Computed values

formula, space group, case, theory, remark, result
HfTe3 (hafnium tritelluride), #11, "r2SCAN-relaxed structure, b < a < c", LAK + Boltzmann transport with a constant mean free path, "the same calculation in r2SCAN missed its lab check; without dispersion, so weakly bound layers or chains may lie too far apart; so anisotropic that a polycrystal's value can lie far from the mean; numerically unsure, as it hardly conducts in one direction", effective carrier density derived from the magnitude of the averaged Hall coefficient at 295 K 0.341 ×10²² cm⁻³
BaAg5, #191, structure optimized with r2SCAN, r2SCAN + SOC + Boltzmann transport with a constant mean free path, the same calculation in r2SCAN missed its lab check; so anisotropic that a polycrystal's value can lie far from the mean, effective carrier density derived from the magnitude of the averaged Hall coefficient at 295 K 2.01 ×10²² cm⁻³; Hall mobility per nm of mean free path at 295 K 2.09 cm²/Vs
D019 MgCd3, #194, structure optimized with r2SCAN, r2SCAN + SOC + Boltzmann transport with a constant mean free path, the same calculation in r2SCAN missed its lab check, effective carrier density derived from the magnitude of the averaged Hall coefficient at 295 K 4.99 ×10²² cm⁻³; Hall mobility per nm of mean free path at 295 K 0.963 cm²/Vs
Fe2P-type Pt2Ge, -, structure optimized with r2SCAN, LAK + Boltzmann transport with a constant mean free path, the same calculation in r2SCAN missed its lab check; the mean Hall coefficient's sign depends on the scattering that is assumed, effective carrier density derived from the magnitude of the averaged Hall coefficient at 295 K 2.04 ×10²² cm⁻³; Hall mobility per nm of mean free path at 295 K 1.46 cm²/Vs
La2B3Cl, #187, structure optimized with r2SCAN, HSE06 + Boltzmann transport with a constant mean free path, the same calculation in r2SCAN missed its lab check; the mean Hall coefficient's sign depends on the scattering that is assumed, effective carrier density derived from the magnitude of the averaged Hall coefficient at 295 K 1.33 ×10²² cm⁻³; Hall mobility per nm of mean free path at 295 K 1.00 cm²/Vs
TiP-type HfP, P63/mmc, r2SCAN structure, r2SCAN + Boltzmann transport with a constant mean free path, this method missed its lab check, effective carrier density derived from the magnitude of the averaged Hall coefficient at 295 K 0.613 ×10²² cm⁻³; Hall mobility per nm of mean free path at 295 K 4.02 cm²/Vs
LuPdGa2, #63, "crystal structure from r2SCAN, cell edges a, c, b in order of increasing length", PBEsol + Boltzmann transport with a constant mean free path, the same calculation in r2SCAN missed its lab check, effective carrier density derived from the magnitude of the averaged Hall coefficient at 295 K 1.43 ×10²² cm⁻³; Hall mobility per nm of mean free path at 295 K 2.84 cm²/Vs
SrNiSi3, I4mm, r2SCAN structure, HSE06 + Boltzmann transport with a constant mean free path, the same calculation in r2SCAN missed its lab check, effective carrier density derived from the magnitude of the averaged Hall coefficient at 295 K 7.08 ×10²² cm⁻³; Hall mobility per nm of mean free path at 295 K 0.576 cm²/Vs
hexagonal close-packed sodium, -, structure optimized with r2SCAN, PBEsol + Boltzmann transport with a constant mean free path, the same calculation in r2SCAN missed its lab check, effective carrier density derived from the magnitude of the averaged Hall coefficient at 295 K 2.65 ×10²² cm⁻³; Hall mobility per nm of mean free path at 295 K 1.65 cm²/Vs
SrGaSn, #194, structure optimized with r2SCAN, r2SCAN + Boltzmann transport with a constant mean free path, this method missed its lab check; so anisotropic that a polycrystal's value can lie far from the mean, effective carrier density derived from the magnitude of the averaged Hall coefficient at 295 K 0.329 ×10²² cm⁻³; Hall mobility per nm of mean free path at 295 K 2.77 cm²/Vs
CaAu, #63, "crystal structure from r2SCAN, cell edges a, c, b in order of increasing length", PBEsol + Boltzmann transport with a constant mean free path, the same calculation in r2SCAN missed its lab check, effective carrier density derived from the magnitude of the averaged Hall coefficient at 295 K 11.3 ×10²² cm⁻³; Hall mobility per nm of mean free path at 295 K 0.395 cm²/Vs
YPt2Si, #62, "DFT structure at the r2SCAN level, a axis longest and c shortest", r2SCAN + SOC + Boltzmann transport with a constant mean free path, the same calculation in r2SCAN missed its lab check, effective carrier density derived from the magnitude of the averaged Hall coefficient at 295 K 1.19 ×10²² cm⁻³; Hall mobility per nm of mean free path at 295 K 1.96 cm²/Vs